{"formula": "Ge(110), with one H on each top Ge atom, after replacing 2.2 H per nm² by Cl", "case": "removal of one surface atom as GeCl(g), 1.36 nm² cell", "xc": "r2SCAN+rVV10", "remark": "not checked against measurements; an upper bound", "removal energy (at the easiest site found, with any ligands taken from the surface) [eV]": 4.61}
{"formula": "amorphous In-Zn mixed oxide with a molar In-to-Zn ratio of 2:1", "case": "O atom (bonded to 1 In and 3 Zn; 3.19 Å from the defect) at an O vacancy (charge +2; the missing O was bonded to 4 In; nearest metals In at 2.3 Å, In at 2.4 Å, In at 2.5 Å, In at 2.8 Å and Zn at 3.4 Å)", "xc": "DFT (r2SCAN)", "remark": "such values missed their lab check; a learned potential made the glass", "quadrupole coupling C_Q of ¹⁷O [MHz]": -2.78, "field-gradient asymmetry η": 0.50}
{"formula": "amorphous Ga-Zn oxide (Ga:Zn = 1:2)", "case": "O atom (neighbours Ga at 1.87 Å (which has 4 O), Zn at 1.98 Å (4 O), Zn at 2.00 Å (4 O), Zn at 2.09 Å (4 O)), defect-free, quenched sample 2, 1 eV broadening, energy scale calibrated to ZnO's measured peak", "xc": "LAK with a full core hole on r2SCAN geometries", "remark": "not checked against measurements; a learned potential made the glass", "peak cross-section of the O K-edge absorption (the only peak) [Mb]": 1.34}
{"formula": "alpha-cristobalite SiO2 (101) surface carrying 4.9 × 10¹⁴ single silanols/cm²", "case": "band of the Hf-O stretch of O bonded to C and Hf (mixed with the rock of CH3 bonded to C; skeletal bend at CH bonded to two C and O; 2 modes per cell) at the reacting site after the step O-H* + Hf(OiPr)4 → O-Hf(OiPr)3* + iPrOH, supercell cross-section 1.6 nm²", "xc": "r2SCAN+rVV10", "remark": "not checked against measurements; the product may have lower forms", "infrared intensity (per cell, field normal to the surface) [km/mol]": 0.8}
{"formula": "pristine RuO2(110)", "case": "ordered monolayer of the phosphonic acid C8H19O3P (R-PO(OH)2 → RPO3H* + H*, R = octyl, H* on a surface anion), surface density 5.1 molecules per nm², 2 in each cell", "xc": "rev-vdW-DF2", "remark": "not checked against measurements; r2SCAN+rVV10's magnetism here may be an artefact", "work function of the uncoated surface [eV]": 5.70}
{"formula": "initially bare NbN(100), after replacing 7.7 N per nm² by O", "case": "0.78 nm² cell", "xc": "RPBE//r2SCAN+rVV10", "remark": "a rebuilt layer, which a real surface needn't reach", "work function [eV]": 3.41, "change in work function from the unmodified surface [eV]": 0.41}
{"formula": "diamond cubic Si", "sg": "Fd-3m", "case": "Al on Si's site next to interstitial Ni, charge -1, atom: Al with 4 Si at 2.38 to 2.48 Å and 1 Ni at 2.39 Å, part of the defect", "xc": "PBEsol ΔSCF on r2SCAN geometries", "remark": "such values missed their lab check, which had only other elements; one k-point can split like atoms by about 0.3 eV", "core-level Al 2p binding-energy shift (relative to Al on Si's site at charge -1) [eV]": 0.10}
{"formula": "bare Cu2O(111)", "case": "reaction WF6 → WF5* + F* (dissociative adsorption), slab area 1.24 nm² per cell", "xc": "rev-vdW-DF2//r2SCAN+rVV10", "remark": "r2SCAN+rVV10 missed its lab check on barriers; other bonds change too", "activation barrier (from the adsorbed state) [eV]": 0.08, "transition-state energy (relative to the separated reactants) [eV]": -0.96, "reverse barrier [eV]": 0.15, "overall barrier (largest rise from any state to a later one) [eV]": 0.08}
{"formula": "bare rhodium (111) substrate", "case": "band of the rock of CH3 bonded to two Rh (the higher in wavenumber of 2 such; one mode per cell) at the reacting site after the step AlMe3 → AlMe2* + Me*, supercell cross-section 1.0 nm²", "xc": "r2SCAN+rVV10", "remark": "such values missed their lab check in r2SCAN+rVV10; the product may have lower forms", "harmonic wavenumber [cm-1]": 796, "harmonic wavenumber with D in place of H [cm-1]": 586}
{"formula": "interstitial N near the interface of amorphous Al2O3 on amorphous InGaZnO4", "case": "1.1 Å into the amorphous InGaZnO4 from interface 1, bonded to 1 Ga + 2 O at charge +3, bonded to 1 Al + 1 Ga + 1 O + 1 Zn at charge -1", "xc": "hybrid DFT (HSE06)", "remark": "one site in one model", "net spin moment (charge state -1) [μB]": 0.00, "length of the N atom's shortest bond, to O (charge state -1) [Å]": 1.459, "intrinsic atomic orbital (IAO) charge of the N atom (charge state -1) [e]": -0.65}
{"formula": "dissociation of adsorbed (CH3)3CNH2 into adsorbed CH3C(CH2)(CH3)NH2 and H on CH2CHCHCH2-precovered Mo(110) (1.8 CH2CHCHCH2 per nm²)", "case": "cell cross-section 1.12 nm^2", "xc": "r2SCAN+rVV10//rev-vdW-DF2", "remark": "the same calculation in rev-vdW-DF2 missed its lab check on clean surfaces' barriers; the layer has a lower arrangement that the search missed", "activation barrier from the adsorbed reactant [eV]": 0.61, "energy of the transition state less that on the clean surface, both relative to the gas [eV]": 0.17}
{"formula": "nitrogen substituting for oxygen near the interface of amorphous SiO2 on amorphous InGaZnO4", "case": "interface 1, depth 2.5 Å into a-InGaZnO4, CN(Ga) = 1, CN(In) = 1, CN(Zn) = 1", "xc": "HISS", "remark": "one site in one model; a metastable level in HSE06; the same calculation in HSE06 missed its lab check", "transition level above valence band of amorphous InGaZnO4 (0/-1) [eV]": 2.33}